monoclinic K2LiVO4 (C2/m) was studied in DFT-r2SCAN, where its elastic shear modulus equals 15 GPa and its elastic modulus (E) equals 40 GPa. trigonal holmium oxysulfide (Ho2O2S) (P-3m1) was studied in r²SCAN+rVV10, where its elastic shear modulus equals 76 GPa and its elastic modulus (E) equals 194 GPa. Within DFT-r2SCAN, tetragonal SrInBi2 (P4/mmm) is found to have an elastic shear modulus of 16 GPa and an elastic modulus (E) of 42 GPa. rhombohedral Ba6PtCu (R-3) was studied in DFT-r2SCAN, where its elastic shear modulus equals 7 GPa and its elastic modulus (E) equals 18 GPa. Within DFT-r2SCAN, orthorhombic Ni2CrSe4 (Imma) is found to have an elastic shear modulus of 33 GPa and an elastic modulus (E) of 85 GPa. Within DFT-r2SCAN, orthorhombic MgMnFe (Amm2) is found to have an elastic shear modulus of 52 GPa and an elastic modulus (E) of 124 GPa. orthorhombic BiMn2O2(PO4) (Pnma) was studied in r²SCAN+U, where its elastic shear modulus equals 37 GPa and its elastic modulus (E) equals 98 GPa. Within DFT-r2SCAN, hexagonal YAuIn (P-62m) is found to have an elastic shear modulus of 41 GPa and an elastic modulus (E) of 108 GPa.